Calculated properties

We ran TPSS on As2 Bi1 Pt2 Sb1 (No. 4) (remark: doubtful) and found that its refractive index at 589 nm is 4.726.

We ran r²SCAN on As1 Hf2 (No. 129) and found that its refractive index at 589 nm is 3.142, its refractive index at 193 nm is 1.898 and its extinction coefficient κ (λ = 193 nm) is 2.374.

We ran GGA-PBEsol on WAu4 (I4/m) (remark: doubtful: two programs disagree under PBEsol) and found that its refractive index at 589 nm is 3.779, its refractive index at 193 nm is 1.387 and its extinction coefficient κ (λ = 193 nm) is 2.102.

We ran GGA-PBEsol on Al1 As1 In2 Sb2 (No. 1) (remark: doubtful) and found that its refractive index at 589 nm is 4.031.

We ran r²SCAN on Ag2 Ga2 Mg2 Zr1 (No. 12) (remark: doubtful) and found that its refractive index at 589 nm is 3.538.

We ran GGA-PBEsol on Ge1 Mo1 Si1 (No. 153) (remark: doubtful: two programs disagree under PBEsol) and found that its refractive index at 589 nm is 4.694.

When Ag2 As1 Sb1 Se2 (No. 31) is calculated with GGA-PBEsol (remark: doubtful), the refractive index at 589 nm is 3.488.

When Ga1 Mg1 Rh1 Zr1 (No. 216) is calculated with r²SCAN (remark: doubtful: two programs disagree under PBEsol), the refractive index at 589 nm is 3.111.